{"formula": "β-Si₃N₄(0001) with NH₂ and NH coverages of 6.0 and 6.0 nm⁻²", "case": "band of the scissor of NH2 bonded to Si (6 modes per cell) at the reacting site before the step N-MoF5* + N2H4 → N-MoF4(NHNH2)* + HF (earlier: MoF6 binds at N-H and loses F as HF; one surface proton had also moved), lateral cell size 1.5 nm²", "xc": "r²SCAN+rVV10", "remark": "such values missed their lab check in r2SCAN+rVV10", "ω_harm (lowest mode of the band) [cm-1]": 1535, "maximum harmonic wavenumber among the band's modes [cm-1]": 1557, "harmonic vibrational wavenumber for light polarised along the surface normal [cm-1]": 1554, "harmonic wavenumber ν̃ probed by an in-plane electric field [cm-1]": 1541}
{"formula": "Si(111) with 100% of its topmost atoms present as Si–H (one H each)", "case": "band of the Si-H stretch of SiH bonded to three Si (5 modes per cell) at the reacting site before the step Si-H* + Hf(NEtMe)4 → Si-Hf(NEtMe)3* + HNEtMe, lateral cell size 1.2 nm²", "xc": "r²SCAN+rVV10", "ω_harm (lowest mode of the band) [cm-1]": 2142, "maximum harmonic wavenumber among the band's modes [cm-1]": 2149}
{"formula": "α-cristobalite SiO2(101) with 4.9 single silanols per nm²", "case": "band of the C-H stretch of CH bonded to two C and Hf (5 modes per cell) at the reacting site before the step O-Hf(C5H5)(NMe2)2* → O-HfH(C5H5)(NMe2)* + MeN=CH2 (earlier: HfCp(NMe2)3 binds at O-H and loses NMe2 as HNMe2), 1.6 nm² cell", "xc": "r²SCAN+rVV10", "remark": "such values missed their lab check in r2SCAN+rVV10", "ω_harm (lowest mode of the band) [cm-1]": 3202, "maximum harmonic wavenumber among the band's modes [cm-1]": 3233}